Computed values

[r2SCAN+rVV10] MgCd3Sb8Si2Br16 [P-3m1], (0001) slab: surface energy = 0.08 J/m²
[r²SCAN] ZrSb2O7 [C2/c], (111) surface: surface energy = 1.19 J/m²